Within r2SCAN meta-GGA, Ge<sub>8</sub>Bi<sub>2</sub>AsP<sub>3</sub> (Pm) (using the Sn<sub>8</sub>Bi<sub>2</sub>AsP<sub>3</sub> cell parameters) is found to have a density of states N(E) averaged over approximately E<sub>F</sub> ± 0.4 eV of 0.331 states/eV per atom.
Within MS-PBEl, La<sub>3</sub>TiSb<sub>5</sub> (P6<sub>3</sub>/mcm) (-2% uniaxial deformation along [11-20]) (remark: doubtful) is found to have a density of states N(E) averaged over approximately E<sub>F</sub> ± 0.4 eV of 0.403 states/eV per atom.
Within r2SCAN+D3(BJ)-ATM, RbV<sub>2</sub>S<sub>2</sub>O (P4/mmm) is found to have a density of states N(E) averaged over approximately E<sub>F</sub> ± 0.4 eV of 0.294 states/eV per atom and a largest atomic spin magnetic moment of 1.708 Bohr magnetons.
Pd<sub>3</sub>TaTeSe<sub>7</sub> (Pm) (-2.4% uniaxial deformation along [001]) was studied in HSE06+D3(BJ), where its density of states N(E) averaged over approximately E<sub>F</sub> ± 0.4 eV equals 0.300 states/eV per atom, its strain energy per atom equals 3.010 meV per atom and its σ (uniaxial, tension positive) equals -1.919 GPa.
PbCdTe2 (C2/m) was studied in r2SCAN meta-GGA, where its density of states N(E) averaged over approximately E<sub>F</sub> ± 0.4 eV equals 0.125 states/eV per atom.
Ag<sub>5</sub>Al<sub>6</sub> (Immm) (under 4.5 GPa pressure) was studied in MS0, where its density of states N(E) averaged over approximately E<sub>F</sub> ± 0.4 eV equals 0.290 states/eV per atom.
Within BEEF-vdW, Cu<sub>7</sub>Fe (I4/mmm) is found to have a density of states N(E) averaged over approximately E<sub>F</sub> ± 0.4 eV of 0.653 states/eV per atom and a largest atomic spin magnetic moment of 2.617 Bohr magnetons.
Ge5SnSe4Te2 (Pmm2) was studied in DFT-LDA, where its density of states N(E) averaged over approximately E<sub>F</sub> ± 0.4 eV equals 0.320 states/eV per atom.